| compound | symmetry | system | functional | theoretical direct band gap [eV] | experiment |
|---|---|---|---|---|---|
| zinc-blende InP | F-43m | -0.75% biaxial strain in the (111) plane | HSE06@PBE | 1.357 | unstrained InP (zinc blende, F-43m): band gap = 1.34 eV (300 K) |
| zinc-blende GaP | F-43m, No. 216 | - | PBE0@PBE | 3.482 | smallest direct gap = 2.78 eV (zincblende, 300 K) |